We ran hybrid DFT (HSE06) on a neutral missing Al atom (VAl) (next to 3 As and 1 Sb) in Al2AsSb [P3m1, trigonal] (36-atom cell) and found that its calculated largest gap near EF is 0.801 eV, its net spin magnetic moment per cell is 1 μ_B and its max. atomic spin moment ms is 0.066 μ_B.

In the lab, undoped Y2O3 (Ia-3) shows a band gap of 5.6 eV (approximate). We ran DFT-PBEsol on Y-site Al (AlY) in A-type yttrium oxide (1 in 18) and found that its calculated largest gap near EF is 4.080 eV and its calculated E_gap (HOMO-LUMO) is 4.080 eV.

When CsCdF3 [R-3m] (under +3% of biaxial strain in the (111) plane (on the ordered crystal's own axes)) is calculated with AM05, the calculated largest gap near EF is 3.197 eV and the calculated E_gap (HOMO-LUMO) is 3.197 eV.

When Al4SbAs3 [P-42m] (under +1.5% of biaxial strain in the (001) plane) is calculated with DFT-PBE, the calculated largest gap near EF is 0.712 eV and the calculated E_gap (HOMO-LUMO) is 0.712 eV.